First-principles data

The (100) face of strontium nickel silver germanide (SrNiAgGe) (No. 129) (4.0 Å slab) was studied in vdW-DF3-opt2, where its D(E) averaged from about 0.2 eV below to about 0.2 eV above EF equals 0.925 states/eV per atom. Within HSE06, intermetallic Ag8Sn (No. 139) is found to have an enthalpy of formation of 0.0 eV/atom. The neutral arsenic vacancy (V_{As}) in barium niobium nickel arsenide (BaNbNiAs2) (No. 119) (supercell of 25 atoms) was studied in r2SCAN+rVV10, where its D(E) averaged from about 0.4 eV below to about 0.4 eV above EF equals 0.653 states/eV per atom. The neutral aluminum vacancy (V_{Al}) (site 2 of 2) in barium aluminum oxide (BaAl4O7) (No. 15) (supercell of 48 atoms) was studied in r2SCAN+D3(BJ), where its total spin moment ms of the cell equals 3 μB and its largest single-site spin moment (m_max) equals 0.737 μB. Within MS-B86bl, nickel substituting for titanium (Ni_{Ti}) in ordered Zr0.5Ti0.5Te2 (No. 10) (1 of 4 replaced) is found to have a D(E) averaged from about 0.4 eV below to about 0.4 eV above EF of 0.467 states/eV per atom. Pb substituting for Li in LiYW2O8 (P2/c) (1 in 4) was studied in r2SCAN, where its a-axis lattice constant equals 5.092 angstrom, its b lattice parameter equals 5.846 angstrom, its cell parameter along the c axis equals 11.00 angstrom, its mean distance between the dopant and its 4 nearest neighbours equals 2.402 angstrom and its change in cell volume per atom equals 2.432 %. intermetallic Ta7PbW8 (No. 38) (middle dopant–dopant configuration) was studied in HSE06, where its D(E) averaged from about 0.4 eV below to about 0.4 eV above EF equals 0.562 states/eV per atom. The (110) surface of Pd5Au4Bi (P4/mmm) (7.1 Å film) was studied in HISS (remark: doubtful: it includes the strain energy of another functional's geometry), where its surface energy σ equals 0.9 J/m2. V5Si3 (P63/mcm) was studied in r2SCAN+rVV10, where its D(E) averaged from about 0.4 eV below to about 0.4 eV above EF equals 0.699 states/eV per atom, its spin polarization ratio near the Fermi energy equals 8.52 % and its largest single-site spin moment (m_max) equals 0.769 μB. Within r2SCAN+rVV10, Pb4O2SBr2 (C2/m) is found to have an a-axis lattice constant of 15.74 angstrom, a b lattice parameter of 4.000 angstrom, a cell parameter along the c axis of 7.592 angstrom, a crystal density of 7.702 g/cc, an average nearest-neighbor distance of 2.541 angstrom and a ∠(a, c) of the conventional cell of 108.3 °. Within PBEsol, the (11-20) surface of BaSc2S3 (P-3m1) (9.5 Å film) is found to have a work function Φ of 2.3 eV. Within HISS, the neutral barium vacancy (V_{Ba}) in intermetallic BaAgAl3 (No. 107) (supercell of 25 atoms) is found to have a D(E) averaged from about 0.4 eV below to about 0.4 eV above EF of 0.373 states/eV per atom. Within GW (G0W0@HSE06), antimony substituting for arsenic (Sb_{As}) in Tl2CuAsO4 (No. 4) (1 of 4 replaced) is found to have a calculated largest energy gap near the Fermi level of 3.468 eV and a calculated electronic gap between occupied and empty levels of 3.468 eV. Within PET-OMat-S (machine-learned potential), the (110) face of calcium nickel oxide (Ca2Ni3O8) (No. 12) (15.0 Å slab) is found to have a surface energy σ of 0.8 J/m2. Within PBEsol+DMFT, hafnium niobium tungsten silicide (HfNb2WSi2) (No. 42) is found to have a long-time d-shell moment in the paramagnet (maximum over sites) of 0.094 μB, a maximum short-time (τ = 0) d-shell moment of 1.728 μB and a quasiparticle mass renormalization of 1.056. Ru substituting for Fe in LiFeAl2O6 (C2/m) (1 in 5) was studied in N12 (remark: not the ground state; doubtful: it includes the strain energy of another functional's geometry), where its substitutional energy equals 0.8 eV. Within PBEsol+U+SOC, the (100) face of neodymium nickel phosphide (NdNi2P2) (No. 139) (3.9 Å slab) (remark: doubtful: it includes the strain energy of another functional's geometry) is found to have a surface energy σ of 1.6 J/m2. cesium rubidium palladium hydride (CsRb3Pd2H8) (No. 81) was studied in SCAN, where its electron effective mass m* equals 1.00 m_0. Zr4Ta2Si4C (No. 12) was studied in r2SCAN, where its D(E) averaged from about 0.4 eV below to about 0.4 eV above EF equals 0.412 states/eV per atom, its Voigt–Reuss–Hill shear modulus equals 52.28 GPa, its E_VRH equals 133.9 GPa, its excess enthalpy over a mechanical mixture of C2/m Zr4Ta2C5 and C2/m Zr4Ta2Si5 equals 41.59 meV per atom, its VRH Poisson's ratio equals 0.281 and its longitudinal wave speed cL in a polycrystal equals 4.997 km s⁻¹. Within r2SCAN, neutral gallium on the silver site (Ga_{Ag}) (site 1 of 3) in intermetallic La2Ag4ZnGa3 (No. 115) (supercell of 30 atoms) is found to have an average displacement of first-nearest-neighbor atoms away from the defect site of -0.026 angstrom and a maximum change in position of a host atom of 0.094 angstrom. Within HSE06, niobium substituting for aluminum (Nb_{Al}) in γ′-trinickel aluminide (No. 221) (1 of 8 replaced) (remark: doubtful) is found to have a total spin moment ms of the cell of 5.014 μB. Within vdW-DF-cx, strontium substituting for calcium (Sr_{Ca}) in CaAgAsO4 (No. 82) (1 of 4 replaced) (remark: doubtful: it includes the strain energy of another functional's geometry) is found to have a substitutional energy of 0.0 eV. Within r2SCAN, the (11-20) face of K3Cl2I (No. 164) (9.2 Å slab) is found to have a valence band maximum below the vacuum level of 5.5 eV. Hafnium substituting for titanium (Hf_{Ti}) in TiClI2 (No. 40) (1 of 8 replaced) was studied in rVV10, where its D(E) averaged from about 0.4 eV below to about 0.4 eV above EF equals 0.789 states/eV per atom, its spin polarization ratio near the Fermi energy equals 34.70 %, its total spin moment ms of the cell equals 2.639 μB and its largest single-site spin moment (m_max) equals 0.677 μB.